Formula, Space group, experimental value, Theory, Calculated smallest direct gap [eV]
lanthanum aluminium oxide, P3m1, "LaAlO3 (perovskite, R-3c): band gap 5.6 eV", DFT (r2SCAN), 3.364